Rh in No. 225, (111) cleavage through a layer of substitutional Y on Rh sites, Y coverage 4.0 atoms nm⁻² or 1 per 4 primitive 1×1 cells, no net cell charge, cleavage through a 2.19 Å interlayer gap
functional: r²SCAN
remark: r2SCAN probably overstates the clean faces' magnetism
largest site magnetic moment with the two halves pulled rigidly apart by 2.2 Å: 0.45 μB
maximum local magnetic moment at large rigid separation: 0.48 μB

Hf0.75Zr0.25O2:Mg (6.25 cat%) in the monoclinic P21/c phase with compensating V_O on 3.12% of sites, relaxed lattice parameters and positions (zero stress), one Hf23Zr7Mg2O62 SQS, no configurational averaging
functional: LDA
remark: not checked against measurements
min(a_pc, b_pc, c_pc): 5.069 Å
intermediate pseudocubic lattice parameter: 5.115 Å
largest pseudocubic lattice parameter: 5.230 Å

β-Si3N4(0001) with 6.0 NH2 and 6.0 NH per nm², band of the N-H stretch of hydrogen-bonded NH2 bonded to Si (one mode per cell) at the reacting site after the step N-HfCl2(NH2)* + NH3 → N-HfCl(NH2)2* + HCl (earlier: HfCl4 binds at N-H and loses Cl as HCl, then NH3 replaces the grafted group's Cl with NH2, releasing HCl), 1.5 nm² cell
functional: GGA-PBEsol
remark: the product may have lower forms
mean bond length ⟨r⟩ of the stretching bonds: 1.046 Å

a-Ga-Zn-O (cation ratio Ga:Zn = 2:1), Ga atom (bonded to 4 O; 2.69 Å from the defect) at interstitial H (charge +1; as a hydroxyl; nearest metals Ga at 2.3 Å, Ga at 2.6 Å, Ga at 2.7 Å, Ga at 3.1 Å and Ga at 3.3 Å)
functional: r²SCAN
remark: not checked against measurements; a learned potential made the glass; includes a lasting rearrangement of the glass; without the cell's charged background, about 0.2 eV higher per unit of positive charge; with the core hole its sign may differ
Ga 1s binding energy shift in the initial-state approximation, relative to the Ga mean in the pristine film: -0.42 eV
Ga 1s binding energy shift in the initial-state approximation, relative to the same atom without the defect: 0.08 eV

Na2Si2O5 with an amorphous structure, one Ar atom
functional: r2SCAN on r2SCAN+rVV10 geometries
remark: not checked against measurements; a learned potential made the glass
median permeation barrier over 5 cells (highest point on the lowest-barrier path through the glass, relative to the free gas): 1.89 eV
energy barrier for diffusion along the easiest path through the glass (highest point minus lowest-energy site, median of 5 supercells): 1.59 eV

Ta–O bond cleavage in TaO(OH)2-OTaO(OH)2 (a cluster model of Ta2O5) by HF2⁻ in aqueous solution, 6 extra explicit H2O, [etchant] = 1 M, incoming ligand coordinates to the metal first
functional: r2SCAN-D4/SMD//B3LYP-D4
remark: this method missed its lab check; the change with temperature is unreliable; rough, as its top isn't a saddle; the metal has fewer neighbors than in many solids, so may react far more easily than its film; the metal may hold too few waters; ωB97M-V's barriers on metals are below measured ones; forms with a further bridge, which can be much lower, were left out
base-10 logarithm of the per-bond Eyring rate in s⁻¹ at 80 °C and an etchant concentration of 1 mol L⁻¹: 3.5

ZB ZnS(110) at a coverage of 1 H2S per top-layer Zn (2/3 as H2S*, 1/3 as SH* + H*), band of the S-H stretch of weakly hydrogen-bonded SH2 bonded to Zn (the lower in wavenumber of 2 such; one mode per cell) at the reacting site before the step S-H* + MoO2Cl2 → S-MoO2Cl* + HCl, lateral cell size 1.2 nm²
functional: r2SCAN+rVV10
remark: rough for a hydrogen-bonded group
anharmonic wavenumber estimated from a Morse potential: 2172 1/cm

CF2 adsorbed on hydroxylated α-Al2O3(1-102), with 4.1 terminal OH and 4.1 bridging OH per nm², coverage 0.82 per nm², intact
functional: HSE06-D3//r2SCAN+rVV10
remark: not checked against measurements; at best metastable, as a reacted form is lower in r2SCAN+rVV10
adsorption energy, defined as E(adsorbate/surface) − E(surface) − E(free adsorbate): -1.68 eV

ScAl in No. 221, vacancy-mediated Zr diffusion, Sc-substitutional, in a pair with V_Sc, rich limits at Δμ_i = 0 or zero vacancy formation energy, whichever is reached first, without other compounds
functional: RPBE on r2SCAN geometries
remark: the same calculation in r2SCAN missed its lab check; the whole cell distorts, so it may depend on the cell's size; diffusion in real samples may be far faster
activation energy of diffusion with equilibrium vacancies, Sc-rich: 2.34 eV
activation energy of diffusion with equilibrium vacancies, Al-rich: 1.48 eV

reactant complex of the gas-phase oxidative addition Rh(C2H4)2(acac) + HF → RhH(C2H4)2(acac)F, singlet; acac: acetylacetonate
functional: PW6B95-D3(BJ)//ωB97X-D3(BJ)
remark: not checked against measurements
298 K enthalpy referenced to the isolated reactants: -39.8 kJ mol⁻¹

4H-SiC in P63mc, N on C's site next to interstitial N, 4H polytype, charge +1, Cs symmetry, local vibrational mode: the 3rd highest of 5, mostly of atoms other than the defect's N and N
functional: r²SCAN
harmonic vibrational wavenumber: 1034 1/cm
harmonic vibrational frequency with carbon-13 substituted for carbon-12 at a neighbouring site 1.39 Å from the defect's nitrogen atom: 1003 1/cm

GeAsSe in No. 52, Mn interstitial
functional: r2SCAN+rVV10 with HSE06 band edges
remark: a lower state may be missing; less sure for a partly filled d or f shell; a charge may not be stable
charge-state transition level (−/2−) referenced to the VBM: 2.08 eV
charge-state transition level (−/2−) under the CBM: 0.19 eV
charge-state transition level (2−/3−) referenced to the VBM: 2.11 eV
charge-state transition level (2−/3−) under the CBM: 0.16 eV

sublimation Ti2(C8H14NO2)2(OiPr)6(s) → Ti2(C8H14NO2)2(OiPr)6(g) (C8H14NO2 has SMILES COCCN=C(C)C=C(C)[O-]), molecular solid, space group P-1, 1 formula unit in the primitive cell, assumed isostructural with the zirconium analog
functional: rev-vdW-DF2
remark: this method missed its lab check on differences between like compounds; this functional's sublimation energies depend on the pseudopotentials
energy of sublimation in the static-lattice approximation: 190.7 kJ mol⁻¹
ΔH_sub(298 K): 188.6 kJ mol⁻¹
energy cost of breaking up the lattice into free molecules without geometry relaxation: 215.0 kJ mol⁻¹
molecular relaxation energy (gas-phase minimum minus isolated molecule at its crystal geometry): -24.3 kJ mol⁻¹

gaseous Mg(CF3)2, name: bis(trifluoromethyl)magnesium
functional: binary-encounter-Bethe (BEB) theory on Hartree-Fock orbitals with an ωB97M-V threshold
remark: this method missed its lab check; its ionization threshold is unsure
peak total electron-impact ionisation cross-section: 10.6 Å²

Si–O bond cleavage in Si(OH)3-OSi(OH)3 (a cluster model of SiO2) by HF in aqueous solution, associative attack at 1 molar etchant, with 4 more water molecules included explicitly
functional: r2SCAN-D4/SMD//B3LYP-D4
remark: this method missed its lab check
relative Gibbs energy of the post-reaction complex (25 °C, separated reactants as zero): -5.4 kJ mol⁻¹

amorphous InGaZnO4 quenched at 270 K/ps, Zn atom (bonded to 4 O; 3.86 Å from the defect) at two interstitial H from a split H2 (charge 0; as one H on metal and a hydroxyl; the metals nearest to either H are Zn at 1.7 Å, In at 2.1 Å, Zn at 2.5 Å, Zn at 2.5 Å and In at 2.7 Å)
functional: LAK on r2SCAN geometries
remark: such values missed their lab check; a learned potential made the glass
⁶⁷Zn quadrupole coupling C_Q (eQV_zz/h): -25.7 MHz

α-quartz SiO2 in P3221, Zr on Si's site next to interstitial H, net spin 1 μB at charge 0 and 0 μB at charge -1, in a metastable form at charge 0
functional: r²SCAN
remark: one charge is never the lowest (negative U); such values missed their lab check
E(q = 0, R_eq of q = -1) − E(q = 0, R_eq of q = 0): 1.93 eV
E(q = -1, R_eq of q = 0) − E(q = -1, R_eq of q = -1): 2.84 eV

interstitial O near the Si(001)/HfO2 interface, d = 0.6 Å into Si, interface 2, lower Si (001)/HfO2, q = +2: bonded to 2 Si, q = 0: bonded to 2 Si
functional: TASK
remark: one site in one model; a metastable level in HSE06; the same calculation in HSE06 missed its lab check
ε(+2/+1) − E_VBM, Si: 0.97 eV

GaAs in No. 216, oxygen interstitial at the As-core 90-degree Shockley partial, Burgers vector 1/6⟨112⟩, line along ⟨110⟩, glide plane (111), core structure: glide set, with the double-period reconstruction, one defect per 16.0 Å of line
functional: dielectric-dependent r2SCAN hybrid on r2SCAN geometries
remark: the same calculation in r2SCAN missed its lab check in Si
defect–dislocation interaction energy at defect charge q = 0, with attraction counted as positive: 1.05 eV

silicon nitride wet-etch step in which aqueous HF with HCl breaks the Si-N bond of the model cluster Si(NHSiH3)(NH2)2-NHSiH3, 3 more waters included explicitly, 1 mol dm⁻³ etchant with its components already associated, proceeds associatively
functional: r2SCAN-D4/SMD//B3LYP-D4
remark: this method missed its lab check; the change with temperature is unreliable; probably overstates the barrier, as another protonated group would leave first; ωB97M-V's Si-N barriers are far below those from measured etch rates
common logarithm of the transition-state theory (TST) rate per bond per second with 1 molar pre-associated etchant at 80 °C: 5.8

InSb (space group F-43m) doped with 2.3×10²⁰ cm⁻³ Be occupying 1.56% of the In sublattice, periodically repeated neutral impurity, at the pure host's r2SCAN+rVV10 lattice constants, SOC not included
functional: TASK on r2SCAN geometries
remark: not checked against measurements
calculated host bandgap before doping: 0.403 eV

Pca2₁ Hf0.5Zr0.5O2 with 6.25% Eu on cation sites, compensated by vacancies on 1.56% of O sites, unstressed, one Hf15Zr15Eu2O63 SQS, uniform polarization inversion, polar → tetragonal → reversed polar
functional: HSE06 on r2SCAN+rVV10 geometries
remark: the tetragonal structure is distorted; 4f levels left out
calculated band gap (at the transition state): 5.2 eV

reaction CH4* → CH3* + H* on Si-terminated PtSi(011) (axes b < a < c) precovered with 3.8 CH3 per nm², simulation cell of 1.58 nm² in the surface plane
functional: rev-vdW-DF2
remark: not checked against measurements
reaction energy at infinite separation of the adsorbed species: -0.93 eV

reaction Al(CH3)2Cl* → Al(CH3)Cl* + CH3* on Al-terminated γ-TiAl(110) precovered with 3.7 CH3CH(CH3)O per nm², simulation cell of 1.37 nm² in the surface plane
functional: harmonic transition-state theory on RPBE//rev-vdW-DF2
remark: an adsorbed state may be short-lived; the layer rearranges into a higher form than its reference, and a lower one may exist; the search may have missed a lower arrangement of the layer; no saddle, as the path falls straight to the products; may be too fast, as any rise to the separated fragments isn't counted; the reactant is unbound in this method, so this means little
log10 of the rate constant of the forward reaction in s⁻¹ at 200 °C: -4.1
log10 of the rate constant of the forward reaction in s⁻¹ at 300 °C: -1.7
log10 of the rate constant of the forward reaction in s⁻¹ at 400 °C: 0.0